DFT results

Mo on Hf's site in monoclinic HfO2 [P21/c] (in its lowest form at each charge) was studied in DD-r2SCAN (remark: not checked against measurements), where its relaxation volume ΔV_rel of the -1 charge state, Fermi energy at the valence band edge equals 4.0 Å^3 and its relaxation volume for q = -1, E_F at the CBM equals 2.7 Å^3.
Cr incorporated on the Si sublattice (CrSi) in 3C-silicon carbide [F-43m] (in its lowest form at each charge) was studied in DD-r2SCAN (remark: not checked against measurements), where its relaxation volume ΔV_rel of the +1 charge state, Fermi energy at the valence band edge equals 1.1 Å^3, its relaxation volume for q = +1, E_F at the CBM equals 0.8 Å^3, its minimum dE_f/dε over defect orientations for biaxial tensile strain in the (001) plane, q = +1, E_F at the VBM equals -30 meV/%, its largest (most positive) strain derivative of the formation energy among defect orientations, (001) biaxial tension, charge state +1, Fermi level at the valence band maximum equals -4 meV/%, its minimum ∂E_form/∂ε over orientations, uniaxial tension along [110] with lateral relaxation, charge state +1, Fermi level at E_v equals -16 meV/% and its upper limit over orientations of the formation energy vs. tensile strain slope, uniaxial stress along [110], charge +1, Fermi energy at the valence band edge equals -2 meV/%.
The B–H complex (B_Si–H_i) in diamond cubic silicon (in its lowest form at each charge) was studied in DD-r2SCAN, where its relaxation volume ΔV_rel of the 0 charge state equals -6.9 Å^3, its strain derivative of the formation energy in charge state 0 under tensile biaxial strain in the (001) plane equals 54 meV/%, its minimum ∂E_form/∂ε over orientations, uniaxial tension along [110] with lateral relaxation, charge state 0 equals 4 meV/% and its highest slope of formation energy vs. tensile strain among defect orientations, uniaxial stress along [110], charge 0 equals 46 meV/%.
Ca on Al's site in wurtzite AlN [P63mc] (in its lowest form at each charge) was studied in r2SCAN meta-GGA (remark: not checked against measurements), where its relaxation volume ΔV_rel of the 0 charge state equals 12.1 Å^3, its strain derivative of the formation energy in charge state 0 under tensile biaxial strain in the (001) plane equals -274 meV/% and its dE_f/dε (uniaxial stress ∥ [100], tensile ε > 0, q = 0) equals -98 meV/%.
The Si–O complex (Si_Al–O_i) in sapphire (aluminum oxide) (in its lowest form at each charge) was studied in HSE06 hybrid DFT (remark: not checked against measurements), where its relaxation volume ΔV_rel of the +1 charge state, Fermi energy at the valence band edge equals 7.6 Å^3, its relaxation volume for q = +1, E_F at the CBM equals 15.8 Å^3, its biaxial strain coefficient of the formation energy ((001) plane, tensile strain positive) in charge state +1, Fermi energy at the valence-band maximum equals -162 meV/%, its minimum ∂E_form/∂ε over orientations, uniaxial tension along [100] with lateral relaxation, charge state +1, Fermi level at E_v equals -129 meV/% and its upper limit over orientations of the formation energy vs. tensile strain slope, uniaxial stress along [100], charge +1, Fermi energy at the valence band edge equals 8 meV/%.